DFT results

triclinic C15H20O3 in P-1 | r2SCAN + SOC | r²SCAN energy gap with spin-orbit interaction 4.47 eV
orthorhombic YAgO3 in Pbcm | r2SCAN + SOC | r²SCAN energy gap with spin-orbit interaction 1.80 eV
monoclinic C7H4Cl4FGaO in P2_1/m | r2SCAN + SOC | r²SCAN energy gap with spin-orbit interaction 3.00 eV
monoclinic LaGaTiO5 in C2/c | r2SCAN + SOC | r²SCAN energy gap with spin-orbit interaction 3.35 eV
orthorhombic RaTa2O6 in Pbam | r2SCAN + SOC | r²SCAN energy gap with spin-orbit interaction 3.30 eV
monoclinic BaTiO3 in C2/c | r2SCAN + SOC | r²SCAN energy gap with spin-orbit interaction 3.65 eV; vs lab value: BaTiO3 (tetragonal, P4mm): band gap 3.2 eV
monoclinic Li2MgPt2O6 in C2/m | r2SCAN + SOC | r²SCAN energy gap with spin-orbit interaction 2.35 eV
rhombohedral Rb2Pb(OH)6 in R-3 | r2SCAN + SOC | r²SCAN energy gap with spin-orbit interaction 2.80 eV
SrCa2(TeO3)3 in P21 | r2SCAN + SOC | r²SCAN energy gap with spin-orbit interaction 3.77 eV
Ag4SiS4 in C2 | r2SCAN + SOC | r²SCAN energy gap with spin-orbit interaction 0.76 eV
triclinic Cs3InP2 in P-1 | r2SCAN + SOC | r²SCAN energy gap with spin-orbit interaction 1.14 eV
rhombohedral C19H9F6O3P in R-3c | r2SCAN + SOC | r²SCAN energy gap with spin-orbit interaction 2.01 eV
monoclinic AcSnF7 in P2_1 | r2SCAN + SOC | r²SCAN energy gap with spin-orbit interaction 6.16 eV
monoclinic LiAg(NO3)2 in C2/c | r2SCAN + SOC | r²SCAN energy gap with spin-orbit interaction 2.16 eV
monoclinic RhGeS in P2_1 | r2SCAN + SOC | r²SCAN energy gap with spin-orbit interaction 0.56 eV
monoclinic ordered Cs0.5Na0.5Ge in P2_1/c | r2SCAN + SOC | r²SCAN energy gap with spin-orbit interaction 1.38 eV
monoclinic C3H5CuIN3S in P2_1/c | r2SCAN + SOC | r²SCAN energy gap with spin-orbit interaction 2.56 eV
C11H11NOS2 in P-1 | r2SCAN + SOC | r²SCAN energy gap with spin-orbit interaction 2.39 eV
rhombohedral Sr3IO6 in R-3 | r2SCAN + SOC | r²SCAN energy gap with spin-orbit interaction 1.20 eV
trigonal Se in P3121 | r2SCAN + SOC | r²SCAN energy gap with spin-orbit interaction 1.06 eV; vs lab value: band gap 1.77 eV (hexagonal)
C18H14FNO4 in P21 | r2SCAN + SOC | r²SCAN energy gap with spin-orbit interaction 3.12 eV
orthorhombic C5H3N3O5 in Pna2_1 | r2SCAN + SOC | r²SCAN energy gap with spin-orbit interaction 2.43 eV
cubic ZrCoAs in F-43m | r2SCAN + SOC | r²SCAN energy gap with spin-orbit interaction 1.36 eV
monoclinic C14H20Br3IN2 in C2/c | r2SCAN + SOC | r²SCAN energy gap with spin-orbit interaction 2.57 eV
monoclinic C15H13Cl2N3O5 in Cc | r2SCAN + SOC | r²SCAN energy gap with spin-orbit interaction 2.54 eV
α-KLuW2O8 | r2SCAN + SOC | r²SCAN energy gap with spin-orbit interaction 3.94 eV
BaCu2S2 in I4/mmm | r2SCAN + SOC | r²SCAN energy gap with spin-orbit interaction 0.73 eV; vs lab value: BaCu2S2 (α, Pnma): band gap 2.3 eV
tetragonal NaSr2SbO in P4/mmm | r2SCAN + SOC | r²SCAN energy gap with spin-orbit interaction 0.66 eV
BaF2 in P-62m | r2SCAN + SOC | r²SCAN energy gap with spin-orbit interaction 7.04 eV; vs lab value: BaF2 (fluorite, Fm-3m): band gap 10.59 eV (low temperature)
cubic RbAg3ZrS4 in P-43m | r2SCAN + SOC | r²SCAN energy gap with spin-orbit interaction 1.63 eV
CaSn2S5 in P-1 | r2SCAN + SOC | r²SCAN energy gap with spin-orbit interaction 1.25 eV
orthorhombic Ba(BF4)F in Pmn2_1 | r2SCAN + SOC | r²SCAN energy gap with spin-orbit interaction 8.69 eV